{"formula": "O vacancy with added N near the amorphous Al₂O₃/amorphous InGaZnO₄ interface", "case": "within non-crystalline InGaZnO₄, 0.7 Å from interface no. 2", "xc": "TASK", "remark": "one site in one model; the glass itself may hold the carrier; the same calculation in HSE06 missed its lab check", "E_t − E_v (+1/0), a-InGaZnO₄ [eV]": 0.95, "E_t − E_v (0/-1), a-InGaZnO₄ [eV]": 1.62}
{"formula": "interstitial-type O defect near the boundary of non-crystalline SiO₂ on non-crystalline InGaZnO₄", "case": "3.2 Å into the amorphous InGaZnO4 from interface 2, bonded to 2 In + 1 O at charge +1, bonded to 3 In + 1 Zn at charge -2", "xc": "HISS", "remark": "one site in one model; a metastable level in HSE06; the same calculation in HSE06 missed its lab check", "E_t − E_v (-1/-2), a-InGaZnO₄ [eV]": 2.02}